Computed values

the first In-P hydrolysis transition state (InP cluster model In(OH)2(H2O)-PH2, aqueous) (6 further explicit waters, in pure water, hydrolysis; at this point: H transfer) was studied in ωB97M-V/SMD//B3LYP-D4, where its In-P Wiberg bond order (bond to the leaving group) equals 0.72, its intrinsic atomic orbital charge on the central In equals 1.44 e and its intrinsic atomic orbital charge on the leaving P equals -0.02 e.